First-principles data

perovskite-phase CaTiO3 with Sn occupying 5 of the Ti sites in 8 formula units, one special quasirandom structure, stress-free
functional: HSE06 on r2SCAN+rVV10 geometries
remark: not checked against measurements
relative energy ΔE referenced to 0.375 perovskite CaTiO3 and 0.625 perovskite CaSnO3: 39.1 meV per formula unit